Computed values

## orthorhombic Li<sub>2</sub>MgSiSe<sub>4</sub> [Pmn2<sub>1</sub>, no. 31]
r2SCAN meta-GGA results
hull distance: 0.0 meV per atom
cohesive energy per atom: 3.60 eV atom⁻¹
ρ<sub>calc</sub>: 3.36 g/cc

## monoclinic Rb<sub>6</sub>Au<sub>3</sub>ICl<sub>2</sub> [C2/m, no. 12]
r²SCAN+rVV10 results
hull distance: 73 meV per atom
cohesive energy per atom: 2.81 eV atom⁻¹
ρ<sub>calc</sub>: 4.51 g/cc
ΔE<sub>f</sub> with SOC: -1.066 eV atom⁻¹